Simulation summary

RhSi (Pnma, #62), He bound to the Rh vacancy, helium with 6 Si and 4 Rh in its coordination shell by PBEsol on rescaled r²SCAN geometries (remark: not checked against measurements) => E_b of interstitial He to the vacancy (no ZPE, E_b > 0 for attraction) 2.16 eV, zero-point-corrected vacancy binding energy E_bind of interstitial He (ZPE from r2SCAN, positive when binding is favorable) 2.19 eV